DFT results

compound	case	theory	remark	isotropic ²⁷Al hyperfine coupling a [MHz]	axial ²⁷Al hyperfine coupling b (A∥ = a + 2b) [MHz]
AlN	calcium–calcium complex (Ca<sub>Al</sub>–Ca<sub>Al</sub>), charge +1, spin 3/2, about C1 symmetry, nucleus: Al with 4 N at 1.85 to 1.90 Å, 3.54 Å from the atom with the most spin	DD-PBE0 on HSE06 geometries	the ground state is unsure; the isotropic part lacks core polarization	-9.84	0.27
corundum (Al<sub>2</sub>O<sub>3</sub>)	zinc–carbon complex (Zn<sub>Al</sub>–C<sub>O</sub>), charge 0, spin 1/2, about C1 symmetry, nucleus: Al with 5 O at 1.80 to 2.03 Å and 1 C at 2.00 Å, 2.0 Å from the atom with the most spin	PBEsol on HSE06 geometries	this charge is never the stable one; the isotropic part lacks core polarization	20.4	5.17